First-principles data

Crystal  Symmetry  Functional  CIE 1976 lightness  a* (CIELAB colour)  CIELAB b*  Colour coordinate C* (CIELAB)
CuPd4La2P3  P-4m2  r²SCAN  71  1  1  1
RuTa4  I4/m  r²SCAN  80  1  2  2
Pd2Ir2La3Si4  Immm  r²SCAN  70  7  0.00  7
MnTiP  P-62m  r²SCAN  78  1  3  3
Zn3Au2  P-3m1  r²SCAN  84  -1  1  2
ZrTa2Ru  Immm  r²SCAN  82  1  0.00  1
MnV2B2  Immm  r²SCAN  77  4  1  4
Ga2InAu4Ca  R-3m  r²SCAN  89  1  1  1
Al4Fe2Sc  I4/mmm  r²SCAN  75  -1  2  2
Ni3GaTe2  P63/mmc  r²SCAN+rVV10  73  -1  -4  4
Rh2MgGe2  P21/m  r²SCAN  71  -1  2  2
AlAuV2  P4/mmm  r²SCAN  77  -3  -1  3
La8SbP3Te4  R-3m  r²SCAN+rVV10  59  -4  -3  5
Pd6CuAl  P4/mmm  r²SCAN  84  -1  6  6
RhRu2Ta3  P4/mmm  r²SCAN  78  -1  -1  1
CrMo2W6  Fmmm  r²SCAN  80  1  -1  1
Ga8Pt3Sr3  C2/m  r²SCAN  82  -2  5  5
InRu3Y4  P4/mmm  r²SCAN  73  5  3  5
Na8AuHg2  C2/m  r²SCAN  91  0.00  0.00  0.00
Zn4MgY  F-43m  r²SCAN  89  1  -1  2
ZnNi4Mn3  R-3m  r²SCAN  74  2  7  7
SrPdAgGe2  I-4m2  r²SCAN  73  8  8  11
La2PtCu3As4  P-4m2  r²SCAN  77  0.00  1  1
Zn9Pt2Ca3  Immm  r²SCAN  86  -1  8  8
Pt4RhNb  C2/m  r²SCAN  84  -2  1  3
Ga2AuAgSr  Imm2  r²SCAN  85  -1  1  2
ordered LaPd2In0.5Al0.5  P-3m1  r²SCAN  69  10  3  11
PdIrZr6  I4/mmm  r²SCAN  83  1  7  7
Zn6Cu2Mg  Immm  r²SCAN  87  -1  -2  2
SnIn2BiSe4  P2/m  r²SCAN+rVV10  80  0.00  0.00  0.00
Sn2AgSe3S  R-3m  r²SCAN+rVV10  60  -1  -3  4
La2MgCu4Ga3  P-4m2  r²SCAN  77  3  2  4